ZrCuIn (P-62m) / r²SCAN / magnitude of e²qQ/h at the In site: 105 MHz / highest NQR transition frequency for In: 16.2 MHz
Nb<sub>2</sub>VRh (P4<sub>2</sub>/mmc) / r²SCAN / magnitude of e²qQ/h at the V site: 0.192 MHz / highest NQR transition frequency for V: 0.041 MHz / main component V<sub>zz</sub> of the EFG tensor at Rh: 1.93 ×10²¹ V/m² / Rh-site field-gradient asymmetry parameter: 0.69